Calculated properties

With r²SCAN+rVV10, we obtain for C2H3N3O4SZn (#2) a DOS effective mass md* of the conduction band of 10 m₀, an electron effective density of states (Nc) at 300 K of 8.3e+20 cm^-3, an energy separation between the two lowest conduction bands of 0.01 eV, an effective hole mass of 18 m₀, a hole DOS effective mass of 8.6 m₀ and an effective density of states at the valence band edge at 300 K of 6.3e+20 cm^-3. With r2SCAN, we obtain for PdHg2TlF8 (#2) a DOS effective mass md* of the conduction band of 5.3 m₀, an electron effective density of states (Nc) at 300 K of 3e+20 cm^-3, a separation between the lowest conduction band and the next one of the same spin of 0.07 eV, an effective hole mass of 2.5 m₀, a hole DOS effective mass of 3.0 m₀ and an effective density of states at the valence band edge at 300 K of 1.3e+20 cm^-3. With r²SCAN+U, we obtain for Fe10O11F9 (#1) a DOS effective mass md* of the conduction band of 2.7 m₀, an electron effective density of states (Nc) at 300 K of 1.1e+20 cm^-3, a separation between the lowest conduction band and the next one of the same spin of 1.53 eV, an effective hole mass of 1.1 m₀, a hole DOS effective mass of 2.4 m₀ and an effective density of states at the valence band edge at 300 K of 9.3e+19 cm^-3. With r2SCAN, we obtain for CsSi3O6(OH) (P212121) a DOS effective mass md* of the conduction band of 0.49 m₀, an electron effective density of states (Nc) at 300 K of 8.6e+18 cm^-3, an energy separation between the two lowest conduction bands of 0.68 eV, an effective hole mass of 23 m₀, a hole DOS effective mass of 25 m₀ and an effective density of states at the valence band edge at 300 K of 3.1e+21 cm^-3. With r2SCAN, we obtain for β-YF3-type ytterbium fluoride a DOS effective mass md* of the conduction band of 23 m₀, an electron effective density of states (Nc) at 300 K of 2.7e+21 cm^-3, a separation between the lowest conduction band and the next one of the same spin of 0.00 eV, a hole DOS effective mass of 22 m₀, an effective density of states at the valence band edge at 300 K of 2.6e+21 cm^-3 and a spacing between the uppermost valence band and the next one of like spin of 0.00 eV. Calculations on C14H21BrO3 (#4) with r²SCAN+rVV10 yield a DOS effective mass md* of the conduction band of 2.5 m₀, an electron effective density of states (Nc) at 300 K of 9.9e+19 cm^-3, an energy separation between the two lowest conduction bands of 0.32 eV, an effective hole mass of 7.3 m₀, a hole DOS effective mass of 5.4 m₀ and an effective density of states at the valence band edge at 300 K of 3.1e+20 cm^-3. With r²SCAN+U, we obtain for FeSe4O10 (#30) a DOS effective mass md* of the conduction band of 5.4 m₀, an electron effective density of states (Nc) at 300 K of 3.2e+20 cm^-3, a separation between the lowest conduction band and the next one of the same spin of 0.00 eV, an effective hole mass of 5.7 m₀, a hole DOS effective mass of 6.9 m₀ and an effective density of states at the valence band edge at 300 K of 4.5e+20 cm^-3. With r²SCAN+rVV10, we obtain for Ac2PrNa3Te6 (#12) a DOS effective mass md* of the conduction band of 1.0 m₀, an electron effective density of states (Nc) at 300 K of 2.6e+19 cm^-3, an energy separation between the two lowest conduction bands of 0.34 eV, an effective hole mass of 0.92 m₀, a hole DOS effective mass of 2.2 m₀ and an effective density of states at the valence band edge at 300 K of 8.1e+19 cm^-3. With r²SCAN+rVV10, we obtain for InLaFr2Cl6 (#225) a DOS effective mass md* of the conduction band of 24 m₀, an electron effective density of states (Nc) at 300 K of 2.9e+21 cm^-3, an energy separation between the two lowest conduction bands of 0.03 eV, an effective hole mass of 0.70 m₀, a hole DOS effective mass of 1.6 m₀ and an effective density of states at the valence band edge at 300 K of 5.3e+19 cm^-3. With r²SCAN+rVV10, we obtain for Mg3Rb4Br10 (#139) a DOS effective mass md* of the conduction band of 0.48 m₀, an electron effective density of states (Nc) at 300 K of 8.4e+18 cm^-3, an energy separation between the two lowest conduction bands of 0.53 eV, an effective hole mass of 2.8 m₀, a hole DOS effective mass of 4.3 m₀ and an effective density of states at the valence band edge at 300 K of 2.3e+20 cm^-3. With r2SCAN, we obtain for SrBiBF10 (#14) a DOS effective mass md* of the conduction band of 1.9 m₀, an electron effective density of states (Nc) at 300 K of 6.5e+19 cm^-3, an energy separation between the two lowest conduction bands of 0.12 eV, a hole DOS effective mass of 21 m₀, an effective density of states at the valence band edge at 300 K of 2.4e+21 cm^-3 and a valence-band separation Ev1 − Ev2 of 0.00 eV. Calculations on CuNa4TeO6 (#15) with r2SCAN yield a DOS effective mass md* of the conduction band of 6.9 m₀, an electron effective density of states (Nc) at 300 K of 4.5e+20 cm^-3, a separation between the lowest conduction band and the next one of the same spin of 0.02 eV, a separation between the spin-up and spin-down conduction band minima of 0.72 eV, an effective hole mass of 8.9 m₀ and a hole DOS effective mass of 10 m₀. Calculations on PbSO3 (Pnma) with r2SCAN yield a DOS effective mass md* of the conduction band of 3.5 m₀, an electron effective density of states (Nc) at 300 K of 1.6e+20 cm^-3, an energy separation between the two lowest conduction bands of 0.00 eV, an effective hole mass of 4.7 m₀, a hole DOS effective mass of 7.5 m₀ and an effective density of states at the valence band edge at 300 K of 5.1e+20 cm^-3. Calculations on MoVLiO4Cl (#11) with r²SCAN+U yield a DOS effective mass md* of the conduction band of 5.8 m₀, an electron effective density of states (Nc) at 300 K of 3.5e+20 cm^-3, a separation between the lowest conduction band and the next one of the same spin of 0.00 eV, an effective hole mass of 18 m₀, a hole DOS effective mass of 14 m₀ and an effective density of states at the valence band edge at 300 K of 1.3e+21 cm^-3. With r²SCAN+rVV10, we obtain for Cs3P2Cl9 (#164) a DOS effective mass md* of the conduction band of 2.0 m₀, an electron effective density of states (Nc) at 300 K of 7.1e+19 cm^-3, an energy separation between the two lowest conduction bands of 0.10 eV, an effective hole mass of 0.95 m₀, a hole DOS effective mass of 1.0 m₀ and an effective density of states at the valence band edge at 300 K of 2.6e+19 cm^-3. With r2SCAN, we obtain for Ga3O3N (#6) a DOS effective mass md* of the conduction band of 0.26 m₀, an electron effective density of states (Nc) at 300 K of 3.4e+18 cm^-3, an energy separation between the two lowest conduction bands of 2.54 eV, an effective hole mass of 5.9 m₀, a hole DOS effective mass of 7.8 m₀ and an effective density of states at the valence band edge at 300 K of 5.5e+20 cm^-3. With r2SCAN, we obtain for cadmium oxide (#136) a DOS effective mass md* of the conduction band of 0.078 m₀, an electron effective density of states (Nc) at 300 K of 5.4e+17 cm^-3, an energy separation between the two lowest conduction bands of 4.18 eV, an effective hole mass of 0.69 m₀, a hole DOS effective mass of 1.1 m₀ and an effective density of states at the valence band edge at 300 K of 3e+19 cm^-3. Calculations on Zn3CaF8 (#8) with r2SCAN yield a DOS effective mass md* of the conduction band of 0.52 m₀, an electron effective density of states (Nc) at 300 K of 9.5e+18 cm^-3, an energy separation between the two lowest conduction bands of 2.79 eV, an effective hole mass of 3.0 m₀, a hole DOS effective mass of 6.9 m₀ and an effective density of states at the valence band edge at 300 K of 4.5e+20 cm^-3. With r2SCAN, we obtain for Lu2MnS4 (Fd-3m) a DOS effective mass md* of the conduction band of 0.54 m₀, an electron effective density of states (Nc) at 300 K of 9.9e+18 cm^-3, a separation between the lowest conduction band and the next one of the same spin of 0.20 eV, an effective hole mass of 1.1 m₀, a hole DOS effective mass of 1.7 m₀ and an effective density of states at the valence band edge at 300 K of 5.7e+19 cm^-3. With r²SCAN+rVV10, we obtain for DyLa2Tl3Te6 (#12) a DOS effective mass md* of the conduction band of 2.8 m₀, an electron effective density of states (Nc) at 300 K of 1.2e+20 cm^-3, an energy separation between the two lowest conduction bands of 0.16 eV, an effective hole mass of 0.27 m₀, a hole DOS effective mass of 0.26 m₀ and an effective density of states at the valence band edge at 300 K of 3.4e+18 cm^-3. Calculations on Ga7InO12 (#2) with r2SCAN yield a DOS effective mass md* of the conduction band of 0.26 m₀, an electron effective density of states (Nc) at 300 K of 3.2e+18 cm^-3, an energy separation between the two lowest conduction bands of 3.19 eV, an effective hole mass of 4.8 m₀, a hole DOS effective mass of 9.6 m₀ and an effective density of states at the valence band edge at 300 K of 7.4e+20 cm^-3. With r²SCAN+rVV10, we obtain for C12H6F6N2O (#15) a DOS effective mass md* of the conduction band of 9.8 m₀, an electron effective density of states (Nc) at 300 K of 7.7e+20 cm^-3, an energy separation between the two lowest conduction bands of 0.00 eV, an effective hole mass of 6.7 m₀, a hole DOS effective mass of 6.5 m₀ and an effective density of states at the valence band edge at 300 K of 4.1e+20 cm^-3. With r2SCAN, we obtain for erbium pentaphosphate (#15) a DOS effective mass md* of the conduction band of 0.54 m₀, an electron effective density of states (Nc) at 300 K of 1e+19 cm^-3, an energy separation between the two lowest conduction bands of 0.62 eV, an effective hole mass of 7.1 m₀, a hole DOS effective mass of 5.2 m₀ and an effective density of states at the valence band edge at 300 K of 2.9e+20 cm^-3. Calculations on Mn3Rb4Cl10 (#139) with r²SCAN+U+rVV10 yield a DOS effective mass md* of the conduction band of 2.3 m₀, an electron effective density of states (Nc) at 300 K of 8.6e+19 cm^-3, a separation between the lowest conduction band and the next one of the same spin of 0.03 eV, an effective hole mass of 5.8 m₀, a hole DOS effective mass of 4.8 m₀ and an effective density of states at the valence band edge at 300 K of 2.6e+20 cm^-3. Calculations on PmLaBr5 (#11) with r²SCAN+rVV10 yield a DOS effective mass md* of the conduction band of 2.9 m₀, an electron effective density of states (Nc) at 300 K of 1.2e+20 cm^-3, a separation between the lowest conduction band and the next one of the same spin of 0.01 eV, an effective hole mass of 11 m₀, a hole DOS effective mass of 9.5 m₀ and an effective density of states at the valence band edge at 300 K of 7.3e+20 cm^-3. Calculations on PuCd2AgO6 (#146) with r2SCAN yield a DOS effective mass md* of the conduction band of 3.7 m₀, an electron effective density of states (Nc) at 300 K of 1.8e+20 cm^-3, a separation between the lowest conduction band and the next one of the same spin of 0.27 eV, an effective hole mass of 4.6 m₀, a hole DOS effective mass of 9.3 m₀ and an effective density of states at the valence band edge at 300 K of 7.1e+20 cm^-3. Calculations on RbAgCuF6 (C2) with r2SCAN yield a DOS effective mass md* of the conduction band of 10 m₀, an electron effective density of states (Nc) at 300 K of 8e+20 cm^-3, a separation between the lowest conduction band and the next one of the same spin of 0.40 eV, an effective hole mass of 45 m₀, a hole DOS effective mass of 20 m₀ and an effective density of states at the valence band edge at 300 K of 2.3e+21 cm^-3. With r²SCAN+U, we obtain for Y2MnHfO6 (P21/c) a DOS effective mass md* of the conduction band of 4.7 m₀, an electron effective density of states (Nc) at 300 K of 2.5e+20 cm^-3, a separation between the lowest conduction band and the next one of the same spin of 0.00 eV, an effective hole mass of 16 m₀, a hole DOS effective mass of 12 m₀ and an effective density of states at the valence band edge at 300 K of 1e+21 cm^-3. Calculations on MoSAt (#216) with r²SCAN+rVV10 yield a DOS effective mass md* of the conduction band of 1.1 m₀, an electron effective density of states (Nc) at 300 K of 2.9e+19 cm^-3, an energy separation between the two lowest conduction bands of 0.70 eV, an effective hole mass of 1.4 m₀, a hole DOS effective mass of 2.6 m₀ and an effective density of states at the valence band edge at 300 K of 1e+20 cm^-3. Calculations on MoCsH2Br8 (#2) with r²SCAN+U+rVV10 yield a DOS effective mass md* of the conduction band of 0.93 m₀, an electron effective density of states (Nc) at 300 K of 2.2e+19 cm^-3, a separation between the lowest conduction band and the next one of the same spin of 0.22 eV, a separation between the spin-up and spin-down conduction band minima of 1.40 eV, an effective hole mass of 2.6 m₀ and a hole DOS effective mass of 3.0 m₀. Calculations on ZnNa6O4 (#186) with r2SCAN yield a DOS effective mass md* of the conduction band of 0.35 m₀, an electron effective density of states (Nc) at 300 K of 5.1e+18 cm^-3, an energy separation between the two lowest conduction bands of 3.08 eV, an effective hole mass of 4.8 m₀, a hole DOS effective mass of 5.4 m₀ and an effective density of states at the valence band edge at 300 K of 3.2e+20 cm^-3. With r2SCAN, we obtain for NpCe4O10 (#139) a DOS effective mass md* of the conduction band of 21 m₀, an electron effective density of states (Nc) at 300 K of 2.4e+21 cm^-3, a separation between the lowest conduction band and the next one of the same spin of 0.00 eV, a separation between the spin-up and spin-down conduction band minima of 0.02 eV, an effective hole mass of 6.4 m₀ and a hole DOS effective mass of 3.4 m₀.